MACE-MPA-0 (machine-learned potential) gives Sc2Al3BN6 in #156 an atomic volume of 11.2 Å³/atom.

GFN1-xTB (tight binding) predicts that Ga4SbAs3 in P-43m has a Voigt–Reuss–Hill shear modulus of 27.20 GPa, an E_VRH of 70.30 GPa, a single-crystal elastic constant C11 of 81.37 GPa, a single-crystal elastic constant C12 of 43.88 GPa, a single-crystal elastic constant C44 of 34.91 GPa and a VRH Poisson's ratio of 0.292.

HSE06@PBE predicts that HfO2 in P3221 has a theoretical electronic band gap of 6.03 eV. Measurements on HfO2 (amorphous) find a band gap of 5.7 eV (electron energy loss spectroscopy).

DFT (PBE) predicts that ordered Mg0.2Zn0.8S in #160 (+1% isotropic strain within the (0001) plane) has a directional harmonic mean hole mass ⟨1/mh*⟩⁻¹ of 0.442 mₑ.